{"compound": "orthorhombic SmRhZn(001) surface", "space_group": "Pnma", "system": "Zn termination above Rh", "method": "DFT-r2SCAN", "surface energy [J/m2]": 1.4}
{"compound": "M-TbTaO4", "system": "Tb antisite on the Ta site", "method": "r2SCAN with HSE06 band edges", "remark": "further charges may be stable", "zero phonon line (electron capture at charge -1) [eV]": 4.13, "relaxation energy (electron capture at charge -1) [eV]": 1.08, "mean phonon energy (electron capture at charge -1) [meV]": 47, "lower bound on the Huang Rhys factor (electron capture at charge -1)": 22.7, "classical barrier to nonradiative capture (electron capture at charge -1) [eV]": 2.16, "emission peak if radiative (electron capture at charge -1) [eV]": 3.05}
{"compound": "lisiguangite (BiCuPtS3)", "system": "Cu antisite on the Pt site, optimal growth conditions for forming the defect", "method": "r2SCAN with HSE06 band edges", "remark": "further charges may be stable", "formation energy with Fermi level in mid gap [eV]": 0.33}
{"compound": "W0.25Au0.75", "space_group": "Im-3m", "system": "randomly substituted solid solution", "method": "DFT-r2SCAN", "remark": "The cell didn't keep the structure that is given, since its atoms lie 0.45 Å (rms) from their sites and it was strained by 13%, so its values are those of a distorted form", "volume [Å³/atom]": 17}
{"compound": "tetragonal ordered InSb0.5As0.5(110) surface", "space_group": "I-42d", "system": "In termination above SbAs", "method": "r2SCAN+rVV10", "outer atoms move out from slab middle (In) [Å]": -0.59}
{"compound": "cubic AlSb", "space_group": "F-43m", "system": "Be-for-Al substitution", "method": "DFT-HSE06", "transition level above valence band (0/-1) [eV]": 0.06, "transition level below conduction band (0/-1) [eV]": 1.71}
{"compound": "LaSF", "space_group": "P4/nmm", "system": "(001) surface, ending in S over La", "method": "DFT-r2SCAN", "surface energy [J/m2]": 0.6}
{"compound": "rhombohedral BTe", "space_group": "R-3m", "method": "DFT-HSE06", "theoretical layer band gap [eV]": 2.48}
{"compound": "cubic SnWO4(100) surface", "system": "O termination above O, from the bulk band edges", "method": "DFT-r2SCAN", "ionization potential [eV]": 7.4}
{"compound": "cubic ordered Cd0.25Zn0.75S", "space_group": "P-43m", "system": "hole self-trapping", "method": "DFT-r2SCAN", "remark": "no self-trapped carrier was found", "trapping energy [eV]": 0.00}
{"compound": "tetragonal ZrSiS", "space_group": "P4/nmm", "method": "DFT-r2SCAN", "nearest neighbours (Si–Si) [Å]": 2.51, "nearest neighbours (Zr–S) [Å]": 2.66}
{"compound": "orthorhombic WSF4", "space_group": "Pca21", "method": "r2SCAN+rVV10", "formation energy [eV/atom]": -2.4}
{"compound": "hexagonal Gd2Zn6Ge3(10-10) surface", "space_group": "P-62m", "system": "Ge termination above Gd", "method": "DFT-r2SCAN", "moment within spheres of topmost atoms (Gd) [μB]": 7.11}
{"compound": "trigonal BaMn2F6(10-11) surface", "space_group": "P-31m", "system": "F termination above F and Mn", "method": "r2SCAN+U", "surface energy [J/m2]": 0.4}
{"compound": "SrCa2O3", "space_group": "P-3m1", "system": "Sr vacancy", "method": "DFT-HSE06", "transition level above valence band (-1/-2) [eV]": 0.74, "transition level below conduction band (-1/-2) [eV]": 4.26}
{"compound": "triclinic Bi6Ti3TeO18", "space_group": "P1", "system": "missing Te atom", "method": "r2SCAN with HSE06 band edges", "unpaired electrons (charge +4)": 0.00, "unpaired electrons (charge -1)": 1, "unpaired electrons (charge -2)": 2, "unpaired electrons (charge -6)": 0.00}